## L21 Co2FeAl(110) surface, film thickness 8.0 Å
WC results
calculated band gap Eg: 0.00 eV

## D022 niobium trialuminide(100) surface (I4/mmm, tetragonal), film thickness 3.8 Å
DFT-PBE results
calculated band gap Eg: 0.00 eV
experiment: bulk NbAl3 (phase not stated): band gap = 0 eV (metallic, no gap)

## Zr-Ag compound Zr2Ag (I4/mmm, tetragonal), (001) facet, film thickness 11.9 Å
DFT-PBE results
calculated band gap Eg: 0.00 eV

## InSbSeTe2 (R3m, rhombohedral)
DFT-PBEsol results
remark: doubtful: the gap is so narrow that the bands may be crossed or inverted
calculated band gap Eg: 0.02 eV